According to PET-MAD-S 1.6 (machine-learned potential), zinc selenide (ZnSe) (+3% axial strain in the [111] direction) has a κl,avg (300 K) of 19.28 W m⁻¹ K⁻¹, a κ_lat ⊥ c at room temperature of 19.27 W m⁻¹ K⁻¹, a lattice thermal conductivity κL along c at room temperature of 19.28 W m⁻¹ K⁻¹ and an average lattice thermal conductivity of the isotopically pure crystal at room temperature of 20.57 W m⁻¹ K⁻¹. Measurements on unstrained ZnSe (F-43m) find a thermal conductivity of 18 W/(m K) (polycrystal, CVD). Measurements on unstrained ZnSe (cubic, F-43m) find a thermal conductivity of 18 W/(m K) (single crystal). Measurements on unstrained ZnSe (sphalerite, F-43m) find a thermal conductivity of 19 W/(m K). At the PET-OMat-S (machine-learned potential) level, TlCuHfSe3 in Cmcm shows a κl,avg (300 K) of 0.653 W m⁻¹ K⁻¹ and an average lattice thermal conductivity of the isotopically pure crystal at room temperature of 0.656 W m⁻¹ K⁻¹. According to DFT-PBEsol, zinc-blende indium bismuthide has a κl,avg (300 K) of 5.803 W m⁻¹ K⁻¹ and an average lattice thermal conductivity of the isotopically pure crystal at room temperature of 5.805 W m⁻¹ K⁻¹. In experiments on InBi (P4/nmm), the thermal conductivity is 0.011 W/(cm K). At the PET-OMAD-S (machine-learned potential) level, wurtzite zinc sulfide shows a κl,avg (300 K) of 40.98 W m⁻¹ K⁻¹, a κ_lat ⊥ c at room temperature of 40.93 W m⁻¹ K⁻¹, a lattice thermal conductivity κL along c at room temperature of 41.05 W m⁻¹ K⁻¹ and an average lattice thermal conductivity of the isotopically pure crystal at room temperature of 46.54 W m⁻¹ K⁻¹. When ZnS (cubic, F-43m) is measured, the thermal conductivity is 0.27 W/(cm K) (300 K). When ZnS (phase not stated) is measured, the thermal conductivity is 27 W/(m K) (grade ZnS(m)). When ZnS (wurtzite, P63mc) is measured, the thermal conductivity is 27 W/(m K) (in the basal plane). According to DFT-r2SCAN, rhombohedral ordered Sn0.4375Si0.5625 in R3m (remark: doubtful; metallic, and in good metals electrons carry most of the heat; the lattice part leaves out scattering by electrons, so may be too high) has a κl,avg (300 K) of 9.854 W m⁻¹ K⁻¹, a κ_lat ⊥ c at room temperature of 12.73 W m⁻¹ K⁻¹ and an average lattice thermal conductivity of the isotopically pure crystal at room temperature of 10.46 W m⁻¹ K⁻¹. At the PET-OMat-S (machine-learned potential) level, rhombohedral ordered Sn0.5Ge0.5Se0.5Te0.5 in R3m (1.5 GPa) shows a κl,avg (300 K) of 2.091 W m⁻¹ K⁻¹, a κ_lat ⊥ c at room temperature of 2.205 W m⁻¹ K⁻¹, a lattice thermal conductivity κL along c at room temperature of 1.864 W m⁻¹ K⁻¹ and an average lattice thermal conductivity of the isotopically pure crystal at room temperature of 2.117 W m⁻¹ K⁻¹. At the PET-OMat-S (machine-learned potential) level, sinoite (disilicon dinitride oxide) shows a κl,avg (300 K) of 68.56 W m⁻¹ K⁻¹ and an average lattice thermal conductivity of the isotopically pure crystal at room temperature of 69.60 W m⁻¹ K⁻¹. At the DFT-PBEsol level, trigonal SnGe2STe2 in P3m1 (remark: doubtful) shows a κl,avg (300 K) of 1.543 W m⁻¹ K⁻¹, a κ_lat ⊥ c at room temperature of 1.696 W m⁻¹ K⁻¹, a lattice thermal conductivity κL along c at room temperature of 1.236 W m⁻¹ K⁻¹ and an average lattice thermal conductivity of the isotopically pure crystal at room temperature of 1.555 W m⁻¹ K⁻¹. At the DFT-PBEsol level, 2H-ScCuO2 in P6_3/mmc shows a κl,avg (300 K) of 16.79 W m⁻¹ K⁻¹, a κ_lat ⊥ c at room temperature of 14.80 W m⁻¹ K⁻¹, a lattice thermal conductivity κL along c at room temperature of 20.75 W m⁻¹ K⁻¹ and an average lattice thermal conductivity of the isotopically pure crystal at room temperature of 17.06 W m⁻¹ K⁻¹. According to DFT-PBEsol, anatase hafnium oxide (3 GPa) (remark: doubtful: two programs disagree under PBEsol) has a κl,avg (300 K) of 14.70 W m⁻¹ K⁻¹, a κ_lat ⊥ c at room temperature of 18.75 W m⁻¹ K⁻¹, a lattice thermal conductivity κL along c at room temperature of 6.584 W m⁻¹ K⁻¹ and an average lattice thermal conductivity of the isotopically pure crystal at room temperature of 14.74 W m⁻¹ K⁻¹. When HfO2 (monoclinic, P21/c) at ambient pressure is measured, the thermal conductivity is 1.67 W/(m K) (311 K). When HfO2 (phase not stated) at ambient pressure is measured, the thermal conductivity is 1.14 W/(m K) (298 to 698 K) and the thermal conductivity is 1.67 W/(m K) (311 K). According to PET-MAD-S 1.6+D3(BJ) (machine-learned potential), tetragonal Ga3P2Sb in I-4m2 (6 GPa) has a κl,avg (300 K) of 26.38 W m⁻¹ K⁻¹, a κ_lat ⊥ c at room temperature of 30.34 W m⁻¹ K⁻¹ and an average lattice thermal conductivity of the isotopically pure crystal at room temperature of 27.52 W m⁻¹ K⁻¹. At the PET-MAD-S 1.6 (machine-learned potential) level, cubic perovskite rubidium zinc fluoride shows a κl,avg (300 K) of 3.591 W m⁻¹ K⁻¹ and an average lattice thermal conductivity of the isotopically pure crystal at room temperature of 3.612 W m⁻¹ K⁻¹. At the PET-OMAD-S (machine-learned potential) level, monoclinic ordered Ga0.5Al0.5P in P2/m shows a κl,avg (300 K) of 26.70 W m⁻¹ K⁻¹ and an average lattice thermal conductivity of the isotopically pure crystal at room temperature of 27.23 W m⁻¹ K⁻¹. At the DFT-r2SCAN level, CaCdC2N4 in R-3m (1 + 1 superlattice) (remark: doubtful: two programs disagree under PBEsol) shows a κl,avg (300 K) of 6.029 W m⁻¹ K⁻¹, a κ_lat ⊥ c at room temperature of 6.365 W m⁻¹ K⁻¹ and an average lattice thermal conductivity of the isotopically pure crystal at room temperature of 6.072 W m⁻¹ K⁻¹. At the PET-OMAD-S (machine-learned potential) level, BaMg2O3 in Immm (at 8 GPa) shows a κl,avg (300 K) of 11.77 W m⁻¹ K⁻¹ and an average lattice thermal conductivity of the isotopically pure crystal at room temperature of 12.04 W m⁻¹ K⁻¹. According to DFT-r2SCAN, cubic antiperovskite Na3OI has a κl,avg (300 K) of 2.345 W m⁻¹ K⁻¹ and an average lattice thermal conductivity of the isotopically pure crystal at room temperature of 2.345 W m⁻¹ K⁻¹. At the PET-MAD-S 1.6 (machine-learned potential) level, zinc-blende CdSe in F-43m shows a κl,avg (300 K) of 9.887 W m⁻¹ K⁻¹ and an average lattice thermal conductivity of the isotopically pure crystal at room temperature of 10.25 W m⁻¹ K⁻¹. As measured, CdSe (wurtzite, P63mc) has a thermal conductivity of 6.2 W/(m K) (single crystal). According to PET-OMAD-S (machine-learned potential), Sc2InAlN4 in P3m1 (at 12 GPa) has a κl,avg (300 K) of 26.78 W m⁻¹ K⁻¹, a κ_lat ⊥ c at room temperature of 23.32 W m⁻¹ K⁻¹, a lattice thermal conductivity κL along c at room temperature of 33.72 W m⁻¹ K⁻¹ and an average lattice thermal conductivity of the isotopically pure crystal at room temperature of 26.82 W m⁻¹ K⁻¹. According to DFT-r2SCAN, KRbLi2S2 in P4mm has a κl,avg (300 K) of 2.203 W m⁻¹ K⁻¹, a κ_lat ⊥ c at room temperature of 2.733 W m⁻¹ K⁻¹, a lattice thermal conductivity κL along c at room temperature of 1.143 W m⁻¹ K⁻¹ and an average lattice thermal conductivity of the isotopically pure crystal at room temperature of 2.222 W m⁻¹ K⁻¹. At the PET-OMAD-S (machine-learned potential) level, rhombohedral ordered In0.75Al0.25P in R3m shows a κl,avg (300 K) of 28.15 W m⁻¹ K⁻¹, a κ_lat ⊥ c at room temperature of 32.52 W m⁻¹ K⁻¹ and an average lattice thermal conductivity of the isotopically pure crystal at room temperature of 28.26 W m⁻¹ K⁻¹. According to DFT-r2SCAN, tetragonal AgMg2GaSe4 in I-42m (remark: doubtful) has a κl,avg (300 K) of 2.712 W m⁻¹ K⁻¹, a κ_lat ⊥ c at room temperature of 2.752 W m⁻¹ K⁻¹, a lattice thermal conductivity κL along c at room temperature of 2.631 W m⁻¹ K⁻¹ and an average lattice thermal conductivity of the isotopically pure crystal at room temperature of 2.755 W m⁻¹ K⁻¹. At the DFT-PBEsol level, rhombohedral ordered Ga0.5Al0.5N in R-3m (6 GPa) (remark: doubtful) shows a κl,avg (300 K) of 23.32 W m⁻¹ K⁻¹, a κ_lat ⊥ c at room temperature of 23.62 W m⁻¹ K⁻¹, a lattice thermal conductivity κL along c at room temperature of 22.72 W m⁻¹ K⁻¹ and an average lattice thermal conductivity of the isotopically pure crystal at room temperature of 23.53 W m⁻¹ K⁻¹. At the DFT-r2SCAN level, trigonal NaInS2 in P-3m1 shows a κl,avg (300 K) of 3.338 W m⁻¹ K⁻¹, a κ_lat ⊥ c at room temperature of 3.870 W m⁻¹ K⁻¹, a lattice thermal conductivity κL along c at room temperature of 2.275 W m⁻¹ K⁻¹ and an average lattice thermal conductivity of the isotopically pure crystal at room temperature of 3.342 W m⁻¹ K⁻¹. According to DFT-r2SCAN, cubic ordered Mg2Sn0.5Ge0.5O4 in F-43m has a κl,avg (300 K) of 19.00 W m⁻¹ K⁻¹ and an average lattice thermal conductivity of the isotopically pure crystal at room temperature of 19.56 W m⁻¹ K⁻¹.